Crystal & Space group & Case & expt. & Method & Remark & Energy of formation [eV per atom] \\
\hline
HfO$_6$SiZn$_2$ & R3, No. 146 & - & - & WC & - & -2.47 \\
ordered Sc$_{0.5}$In$_{0.5}$N & R-3m, No. 166 & - & - & PW91 & - & -0.79 \\
InB7N8 & Imm2 & - & - & PET-OMat-S (machine-learned potential) & doubtful: it includes the strain energy of another functional's geometry & -0.50 \\
BiInSe$_2$Te & R3m, No. 160 & - & - & PET-OMAD-S+D3(BJ) (machine-learned potential) & - & -0.34 \\
As$_2$LaRu$_2$ & I4/mmm, No. 139 & - & - & GGA-PBE & - & -0.76 \\
Mn$_7$O$_{12}$Tl & Im-3, No. 204 & - & - & PBE+U & - & -1.83 \\
Hg$_2$Mg$_2$SeTe$_3$ & Fmm2, No. 42 & - & - & PET-OMAD-S (machine-learned potential) & - & -0.52 \\
α-O$_3$Ti$_2$ & - & - & formation enthalpy = -1537 kJ/mol (corundum) & MACE-MPA-0 (machine-learned potential) & - & -3.03 \\
C$_2$HfNb & P4/mmm, No. 123 & - & - & GGA-PBE & - & -0.82 \\
AsLi$_2$S$_4$Sc & C2/m, No. 12 & - & - & MS2 & - & -1.29 \\
CoFeMn$_2$ & Fm-3m, No. 225 & - & - & GGA-PBEsol & - & 0.06 \\
C$_4$Ge$_4$Si$_7$Ta & P3m1, No. 156 & - & - & GGA-PBEsol & - & 0.24 \\
Bi$_6$Se$_5$Te & P3m1, No. 156 & - & - & PET-OMat-S+D3(BJ) (machine-learned potential) & - & -0.30 \\
Hf$_2$MoN$_4$Zr & P4mm, No. 99 & - & - & PET-OMat-S (machine-learned potential) & - & -1.42 \\
ZrTi2Zn2Sn2 & Fmmm & - & - & DFT-LDA & - & -0.36 \\
CuIn$_2$ & Fm-3m, No. 225 & - & - & DFT-LDA & - & -0.06 \\
Sb2Ga2PAs3 & R3m & - & - & MACE-MPA-0 (machine-learned potential) & - & -0.08 \\
O$_6$Sr$_2$TiZr & P4/mmm, No. 123 & - & - & GGA-PBEsol & - & -3.29 \\
GaIn$_5$P$_6$ & P3m1, No. 156 & - & - & PBE+D3 & doubtful: it includes the strain energy of another functional's geometry & -0.26 \\
HfNbSe$_6$Zr & P3m1, No. 156 & - & - & DFT-LDA & doubtful: it includes the strain energy of another functional's geometry & -1.14 \\
Hf$_2$N$_4$NbTi & Imma, No. 74 & Imma ordering, 62% unlike pairs & - & GGA-PBE & - & -1.53 \\
Co$_3$RuSi$_4$ & R3, No. 146 & - & - & GGA-PBEsol & - & -0.69 \\
As$_6$B$_5$In & Amm2, No. 38 & - & - & r2SCAN+rVV10 & doubtful: it includes the strain energy of another functional's geometry & 0.50 \\
rutile SnO2 & P42/mnm & - & formation enthalpy = -577.6 kJ/mol, or -1.995 eV/atom (298 K) & DFT-LDA & - & -2.04 \\